Computed values

formula	symmetry	system	functional	remark	highest optical phonon frequency at Γ [cm⁻¹]
Rb2SnBrI3	I4mm	-	PET-OMat-S (machine-learned potential)	without LO-TO splitting	119
Ba3Cu4Sb4	C2/m	-	MACE-MPA-0 (machine-learned potential)	without LO-TO splitting	161
ordered Ta0.25Nb0.75As	Cm	-	MACE-MPA-0 (machine-learned potential)	without LO-TO splitting	247
Co5AgCu	I4mm	-	EAM (force field)	without LO-TO splitting	299
NpBr3	P63/m	(0001) plane strained biaxially by +2.4%	PBEsol	without LO-TO splitting	150
Sr2NiCuP2	P-6m2	-	PET-OMat-S (machine-learned potential)	without LO-TO splitting	286
KUCuTe3	Cmcm	-	MACE-MPA-0 (machine-learned potential)	without LO-TO splitting	151
LaAuSi	P63mc	-	PBEsol	without LO-TO splitting	288